a Si dangling bond (backed by two Si and one Ge) near the interface of nitrided SiO2 on Si0.75Ge0.25(110) strained to Si (0.9 Å into the Si0.75Ge0.25 from interface 2, total charge 0, reaction: Si• + H2 → Si-H + H) was studied in RPBE (remark: one path at one site in one model; the released atom ends up bonded, not free; the same calculation in HSE06 missed its lab check), where its forward activation energy equals 0.92 eV, its activation energy of the reverse reaction equals 0.48 eV and its energy difference between final and initial states, E_f − E_i equals 0.44 eV.

Within LC-ωPBE, a Ga DB backed by three N atoms near the interface of SiO2 with the polar faces of GaN (0.7 Å into the GaN from interface 1, the Ga face, (0001), of GaN against SiO2, total charge 0, reaction: among the atoms of Ga• + HCl, a step that breaks O-H and forms Ga-Cl) (remark: one path at one site in one model; a more direct path may be much lower; an end point may not be fully relaxed; no saddle lies above both ends; not checked against measurements) is found to have a forward activation energy of 1.00 eV.

a Ga dangling bond (backed by three N) near the interface of Al2O3 on Al0.25Ga0.75N(0001) (0.9 Å into the Al0.25Ga0.75N from interface 1, the Ga face, (0001), of Al0.25Ga0.75N against Al2O3, total charge +1, reaction: Ga-H + H on an anion → bare Ga + H2) was studied in HSE06 hybrid DFT (remark: one path at one site in one model; not checked against measurements), where its forward activation energy equals 0.13 eV, its activation energy of the reverse reaction equals 0.22 eV and its energy difference between final and initial states, E_f − E_i equals -0.10 eV.

normal O site near the interface of an amorphous HfO2 film on amorphous InGa3Zn2O8 (2.0 Å into the amorphous HfO2 from interface 1, total charge +1, reaction: O-H → H on another O, sought towards the channel's middle) was studied in r2SCAN meta-GGA (remark: one path at one site in one model; the reactants have a lower arrangement; not checked against measurements), where its forward activation energy equals 0.39 eV.

an N dangling bond (backed by two Si) near the interface of Si3N4 on the polar faces of GaN (2.4 Å into the amorphous Si3N4 from interface 2, the N face, (000-1), of GaN against Si3N4, total charge 0, reaction: N-H + H′2 → N-H′ + HH′) was studied in RPBE (remark: one path at one site in one model; an end point may not be fully relaxed; more than one step, with one saddle converged; the path dips below its start; not checked against measurements), where its forward activation energy equals 1.11 eV.

Within r²SCAN+rVV10, a regular Si-O bond near the boundary between an amorphous SiO2 layer and its amorphous InGaZnO4 underlayer (model 2) (2.1 Å into the amorphous SiO2 from interface 1, total charge 0, reaction: Si-O + HF → Si-F + H-O) (remark: one path at one site in one model; may include a change elsewhere in the stack; not checked against measurements) is found to have a forward activation energy of 1.95 eV, an activation energy of the reverse reaction of 0.79 eV and an energy difference between final and initial states, E_f − E_i of 1.16 eV.

a regular Si-O bond near the interface of HfO2/SiO2 on Si0.75Ge0.25(001) strained to Si (0.5 Å into the amorphous SiO2 from interface 1, the upper (001) face of Si0.75Ge0.25 against SiO2, total charge 0, reaction: Si-O + H2O → Si-OH + H-O) was studied in r²SCAN+rVV10 (remark: one path at one site in one model; not checked against measurements), where its forward activation energy equals 2.70 eV.

Within r2SCAN meta-GGA, oxygen vacancy near the a-HfO2/a-InGaZnO4 interface (1.0 Å into the amorphous InGaZnO4 from interface 1, total charge 0, reaction: the O vacancy + H2 → 2 H on its cations) (remark: one path at one site in one model; an end point may not be fully relaxed; not checked against measurements) is found to have a forward activation energy of 0.95 eV, an activation energy of the reverse reaction of 0.52 eV and an energy difference between final and initial states, E_f − E_i of 0.43 eV.

a Ge DB backed by three Ge atoms near the Ge(001)/GeO2 interface (1.5 Å into the Ge from interface 2, total charge 0, reaction: Ge-H → bare Ge + H in a nearby bond) was studied in HSE06 hybrid DFT (remark: one path at one site in one model; may include a change elsewhere in the stack; more than one step, with one saddle converged; not checked against measurements), where its forward activation energy equals 1.77 eV.

a Si•(O₂Si) dangling bond near the Si(111)/SiO2 boundary (1.4 Å into the amorphous SiO2 from interface 1, total charge +1, reaction: Si-H + H on an anion → bare Si + H2) was studied in HSE06 hybrid DFT (remark: one path at one site in one model; the reactants have a lower arrangement; this method missed its lab check), where its forward activation energy equals 0.75 eV and its energy difference between final and initial states, E_f − E_i equals 0.20 eV.

Within HISS, a C dangling bond back-bonded to three Si atoms near the interface of SiO2 on the polar (0001) and (000-1) faces of 4H-SiC (0.8 Å into the 4H-SiC from interface 2, the C face, (000-1), of 4H-SiC against SiO2, total charge 0, reaction: C• + H2 → C-H + H) (remark: one path at one site in one model; the same calculation in HSE06 missed its lab check) is found to have a forward activation energy of 0.73 eV, an activation energy of the reverse reaction of 0.65 eV and an energy difference between final and initial states, E_f − E_i of 0.08 eV.

normal O site near the interface of an amorphous HfO2 film on amorphous In3GaZn2O8 (4.0 Å into the amorphous In3GaZn2O8 from interface 1, total charge +1, reaction: O-H → H on another O, sought towards the channel's middle) was studied in r2SCAN meta-GGA (remark: one path at one site in one model; not checked against measurements), where its forward activation energy equals 0.22 eV.

a dangling bond on an As atom bonded to one Al, one Ga and one In, near the interface of Al2O3 with As-terminated In0.5Ga0.5As(001) (1.1 Å into the In0.5Ga0.5As from interface 1, the upper As-terminated (001) face of In0.5Ga0.5As against Al2O3, total charge 0, reaction: As-H → bare As + H on a nearby anion) was studied in RPBE (remark: one path at one site in one model; not checked against measurements), where its forward activation energy equals 0.80 eV.

near-interface Si dangling bond (back bonds: 2 N, 1 O) in Si2N2O on Si(001) (3.4 Å into the amorphous Si2N2O from interface 2, total charge 0, reaction: Si• + H2 → Si-H + H) was studied in r²SCAN+rVV10 (remark: one path at one site in one model; the released atom ends up bonded, not free; not checked against measurements), where its forward activation energy equals 0.79 eV.

the •Si≡C3 defect near the Al2O3/4H-SiC(0001) interface (0.9 Å into the 4H-SiC from interface 1, the Si face, (0001), of 4H-SiC against Al2O3, total charge +1, reaction: among the atoms of Si-H + H in a bond of the channel, a step that breaks C-H, Si-H and Al-O and forms O-H) was studied in HSE06 hybrid DFT (remark: one path at one site in one model; a more direct path may be much lower; an end point may not be fully relaxed; more than one step, with one saddle converged; not checked against measurements), where its forward activation energy equals 0.10 eV.

Within HISS, an O vacancy near the interface of amorphous Al2O3 on β-Ga2O3(-201) (1.1 Å into the β-Ga2O3 from interface 1, total charge +1, reaction: H in the O vacancy → the vacancy + H on a nearby anion) (remark: one path at one site in one model; not checked against measurements) is found to have a forward activation energy of 1.76 eV.

oxygen vacancy near the a-Al2O3/a-InGaZnO4 interface (1.4 Å into the amorphous Al2O3 from interface 2, total charge +1, reaction: H in the O vacancy → the vacancy + H on a nearby anion) was studied in HISS (remark: one path at one site in one model; may include a change elsewhere in the stack; more than one step, with one saddle converged; not checked against measurements), where its forward activation energy equals 2.52 eV.

Si dangling bond with two Si and one O back bonds near the interface of Si(001) with a HfO2/SiO2 stack (0.6 Å into the Si from interface 1, the upper (001) face of Si against SiO2, total charge 0, reaction: Si-H → bare Si + H in a nearby bond) was studied in r2SCAN meta-GGA (remark: one path at one site in one model; the same calculation in HSE06 missed its lab check), where its forward activation energy equals 3.01 eV.

Within HISS, a Si DB backed by three Si atoms near the Si(001)/HfO2 interface (0.6 Å into the Si from interface 1, the upper (001) face of Si against HfO2, total charge +1, reaction: Si-H + H in a bond of the channel → bare Si + H2) (remark: one path at one site in one model; the same calculation in HSE06 missed its lab check) is found to have a forward activation energy of 2.86 eV, an activation energy of the reverse reaction of 2.08 eV and an energy difference between final and initial states, E_f − E_i of 0.77 eV.

Within HSE06 hybrid DFT, an O vacancy near the interface of the (001) face of monoclinic HfO2 on amorphous SiO2 (0.7 Å into the monoclinic HfO2 from interface 1, total charge +2, reaction: H in the O vacancy + H on a nearby anion → the vacancy + H2) (remark: one path at one site in one model; not checked against measurements) is found to have a forward activation energy of 0.99 eV, an activation energy of the reverse reaction of 0.37 eV and an energy difference between final and initial states, E_f − E_i of 0.62 eV.

Within HISS, an O vacancy near the interface of amorphous SiO2 on β-Ga2O3(-201) (1.0 Å into the β-Ga2O3 from interface 1, total charge +1, reaction: H in the O vacancy → the vacancy + H on a nearby anion) (remark: one path at one site in one model; not checked against measurements) is found to have a forward activation energy of 1.84 eV, an activation energy of the reverse reaction of 2.60 eV and an energy difference between final and initial states, E_f − E_i of -0.75 eV.

normal O site near the interface of an amorphous HfO2 film on amorphous In2O3 (2.0 Å into the amorphous HfO2 from interface 1, total charge +1, reaction: O-H → H on another O, sought towards the channel's middle) was studied in HISS (remark: one path at one site in one model; an end point may not be fully relaxed; not checked against measurements), where its forward activation energy equals 0.38 eV, its activation energy of the reverse reaction equals 1.56 eV and its energy difference between final and initial states, E_f − E_i equals -1.18 eV.

regular Ga–O bond near the interface between amorphous InGaZn4O7 and amorphous Al2O3 on top of it (0.3 Å into the amorphous InGaZn4O7 from interface 1, total charge 0, reaction: Ga-O + H2 → Ga-H + H-O) was studied in RPBE (remark: one path at one site in one model; an end point may not be fully relaxed; not checked against measurements), where its forward activation energy equals 0.81 eV.

Within HISS, an O-vacancy defect near the Hf0.5Zr0.5O2(100) (orthorhombic)/SiO2 (amorphous) interface (3.0 Å into the orthorhombic Hf0.5Zr0.5O2 from interface 1, total charge +1, reaction: H in the O vacancy → the vacancy + H on a nearby anion) (remark: one path at one site in one model; not checked against measurements) is found to have a forward activation energy of 3.10 eV, an activation energy of the reverse reaction of 1.23 eV and an energy difference between final and initial states, E_f − E_i of 1.87 eV.